We ran PBEsol on r2SCAN geometries on Hf on W's site in amorphous W4N (mean over sites) (remark: not checked against measurements; a learned potential made the glass; only 2 sites gave a value; sites were chosen for an easy hop of the host's atom) and found that its impurity–vacancy binding energy with a neighboring V_W (positive values mean attraction) is 0.49 eV and its activation energy of the vacancy hop relative to that of W itself (difference in barriers minus vacancy binding) is -1.35 eV. We ran RPBE on r2SCAN geometries on substitutional silver on an tungsten site in a-W39Si23N38 (averaged over sites) (remark: not checked against measurements; a learned potential made the glass; only 1 site gave a value; sites were chosen for an easy hop of the host's atom) and found that its impurity–vacancy binding energy with a neighboring V_W (positive values mean attraction) is 1.31 eV and its activation energy of the vacancy hop relative to that of W itself (difference in barriers minus vacancy binding) is -1.68 eV. We ran PBEsol on r2SCAN geometries on substitutional silver on an tungsten site in a-W64B20N16 (averaged over sites) (remark: not checked against measurements; a learned potential made the glass; only 2 sites gave a value; sites were chosen for an easy hop of the host's atom) and found that its impurity–vacancy binding energy with a neighboring V_W (positive values mean attraction) is 0.83 eV, its E_m (hop into adjacent W vacancy) is 0.16 eV and its activation energy of the vacancy hop relative to that of W itself (difference in barriers minus vacancy binding) is -1.40 eV. When substitutional tantalum on an tungsten site in a-W36Si14N50 (averaged over sites) is calculated with RPBE on r2SCAN geometries (remark: not checked against measurements; a learned potential made the glass; some hops don't start from their lowest state; sites were chosen for an easy hop of the host's atom), the impurity–vacancy binding energy with a neighboring V_W (positive values mean attraction) is 0.22 eV, the E_m (hop into adjacent W vacancy) is 1.27 eV and the activation energy of the vacancy hop relative to that of W itself (difference in barriers minus vacancy binding) is -0.32 eV. We ran RPBE on r2SCAN geometries on Re on W's site in amorphous W2C (mean over sites) (remark: not checked against measurements; a learned potential made the glass; sites were chosen for an easy hop of the host's atom) and found that its impurity–vacancy binding energy with a neighboring V_W (positive values mean attraction) is -0.11 eV, its E_m (hop into adjacent W vacancy) is 0.85 eV and its activation energy of the vacancy hop relative to that of W itself (difference in barriers minus vacancy binding) is 0.15 eV. We ran RPBE on r2SCAN geometries on substitutional zinc on an tungsten site in a-W36Si14N50 (averaged over sites) (remark: not checked against measurements; a learned potential made the glass; only 1 site gave a value; sites were chosen for an easy hop of the host's atom) and found that its impurity–vacancy binding energy with a neighboring V_W (positive values mean attraction) is 0.21 eV. We ran PBEsol on r2SCAN geometries on substitutional yttrium on an tungsten site in a-W64B20N16 (averaged over sites) (remark: not checked against measurements; a learned potential made the glass; only 2 sites gave a value; sites were chosen for an easy hop of the host's atom) and found that its impurity–vacancy binding energy with a neighboring V_W (positive values mean attraction) is 0.92 eV. We ran DFT-r2SCAN on Ru on W's site in amorphous WN (mean over sites) (remark: not checked against measurements; a learned potential made the glass; sites were chosen for an easy hop of the host's atom) and found that its impurity–vacancy binding energy with a neighboring V_W (positive values mean attraction) is -0.34 eV and its activation energy of the vacancy hop relative to that of W itself (difference in barriers minus vacancy binding) is -0.10 eV.